| Crystal | Space group | System | Method | Remark | Surface energy [J/m²] |
|---|---|---|---|---|---|
| WFe2Al | Fm-3m | (110) surface, 8.3 Å film | MACE-MPA-0 (machine-learned potential) | not the ground state | 2.26 |
| Ge3SSeTe(010) surface | Cm | d_slab = 8.0 Å | PET-OMAD-S (machine-learned potential) | - | 0.29 |
| cristobalite-type germanium oxide(001) surface | P41212 | d_slab = 7.2 Å | DFT-r2SCAN | - | 1.69 |
| Ga4GeS8 | C2/m | (110) surface, 7.0 Å film | SevenNet-l3i5 (machine-learned potential) | doubtful: the cells may differ in a second way, such as a distortion that only some of them made, so their differences needn't come from the stated change | -0.02 |
| ferruccite (sodium fluoborate) | - | (001)-oriented surface, d_slab = 13.7 Å | DFT-PBEsol | - | 0.12 |
| BaAg2TiSe4 | I222 | (001) surface, 4.2 Å film | DFT-PBEsol | - | 0.29 |
| CsErSe4(100) surface | P4/nbm | d_slab = 6.1 Å | MACE-MPA-0 (machine-learned potential) | not the ground state | 0.40 |
| HfN2V(11-20) surface | P-6m2 | d_slab = 5.3 Å | DFT-PBEsol | - | 1.53 |